First-principles data

Formula & Symmetry & experiment & Functional & Result \\
\hline
Bi3SbS6 & Cm & - & r2SCAN+rVV10 & density 5.89 g/cm³; energy above competing phases 52 meV/atom; cohesive energy 3.26 eV/atom \\
radium indium protactinium oxide (Ra$_{2}$InPaO$_{6}$) & Fm-3m & - & r²SCAN & density 8.98 g/cm³; energy above competing phases -93 meV/atom; cohesive energy 5.97 eV/atom \\
MnAs$_{2}$O$_{4}$ & P4$_{2}$/mbc & - & r2SCAN+U & density 4.20 g/cm³; energy above competing phases 18 meV/atom \\
Ba$_{16}$LaCu$_{7}$TaTe$_{7}$O$_{48}$ & Cmmm & - & r2SCAN+U & density 6.87 g/cm³; energy above competing phases 18 meV/atom \\
Cs$_{3}$PbLa$_{4}$Ta$_{5}$O$_{21}$ & P1 & - & r²SCAN & density 6.54 g/cm³; energy above competing phases 51 meV/atom; cohesive energy 6.62 eV/atom \\
fcc Ag & - & density = 10.5 g/cm³ (bulk), cohesive energy = 2.95 eV per atom (at 0 K) & r²SCAN & density 10.34 g/cm³; cohesive energy 2.86 eV/atom; states at Fermi level 0.258 per eV per atom \\
Si9O2N6 & P21 & - & r²SCAN & density 2.60 g/cm³; energy above competing phases 56 meV/atom; cohesive energy 5.78 eV/atom \\
ordered Hg$_{0.25}$Zn$_{0.75}$Se$_{0.75}$S$_{0.25}$ & Cm & - & r2SCAN+rVV10 & density 5.99 g/cm³; energy above competing phases 28 meV/atom; cohesive energy 2.81 eV/atom \\
intermetallic MoRu & P-3m1 & - & r²SCAN & density 11.17 g/cm³; cohesive energy 5.82 eV/atom; states at Fermi level 0.894 per eV per atom \\
InSi$_{18}$As$_{6}$ & C2/m & - & r²SCAN & density 3.05 g/cm³; energy above competing phases 80 meV/atom; cohesive energy 4.15 eV/atom; states at Fermi level 0.23 per eV per atom \\
BaScON & P4/nmm & - & r²SCAN & density 5.26 g/cm³; cohesive energy 5.82 eV/atom \\
SnSb$_{3}$S$_{3}$Br$_{5}$ & P1 & - & r2SCAN+rVV10 & density 4.81 g/cm³; cohesive energy 2.92 eV/atom \\
InO(NO$_{3}$) & P2$_{1}$/c & - & rev-vdW-DF2 & density 4.01 g/cm³; energy above competing phases 30 meV/atom \\
TcIn$_{15}$Al$_{16}$Sb$_{31}$Te & Cm & - & r2SCAN+rVV10 & density 5.06 g/cm³; energy above competing phases 59 meV/atom; cohesive energy 3.23 eV/atom \\
InSnI3 & R-3 & - & r2SCAN+rVV10 & density 4.73 g/cm³; energy above competing phases 54 meV/atom; cohesive energy 2.56 eV/atom \\
strontium thorium tin arsenide (Sr$_{4}$Th$_{3}$Sn$_{2}$As$_{8}$) & R-3m & - & r2SCAN+rVV10 & density 6.39 g/cm³; energy above competing phases 1 meV/atom; cohesive energy 4.76 eV/atom \\
BiSbO$_{3}$ & P2$_{1}$2$_{1}$2 & - & r²SCAN & density 7.15 g/cm³; cohesive energy 4.02 eV/atom \\
Sc9Sn2N8 & P-3m1 & - & r²SCAN & density 4.95 g/cm³; energy above competing phases 31 meV/atom; cohesive energy 6.15 eV/atom; states at Fermi level 0.21 per eV per atom \\
strontium zinc oxide (SrZnO$_{2}$) & P4/mmm & - & r²SCAN & density 5.58 g/cm³; energy above competing phases 164 meV/atom; cohesive energy 4.40 eV/atom \\
LiTi2CO2 & P63/mmc & - & r²SCAN & density 4.22 g/cm³; energy above competing phases 18 meV/atom; cohesive energy 6.29 eV/atom; states at Fermi level 0.20 per eV per atom \\
mercury beryllium sulfide (Hg$_{20}$BeS$_{21}$) & P3 & - & HSEsol & density 7.62 g/cm³; energy above competing phases 12 meV/atom \\
potassium rhodium antimonide (KRhSb) & P4/nmm & - & r²SCAN & density 4.58 g/cm³; energy above competing phases 28 meV/atom; cohesive energy 3.44 eV/atom; states at Fermi level 0.56 per eV per atom \\
As2Se3 & Cc & As2Se3 (amorphous, glass): density = 4.69 g/cm³ & r2SCAN+D4 & density 4.43 g/cm³; energy above competing phases 29 meV/atom \\
CsGaSb₄Si₂S₁₂ & No. 112 & - & r²SCAN & density 3.54 g/cm³; energy above competing phases 19 meV/atom; cohesive energy 3.55 eV/atom \\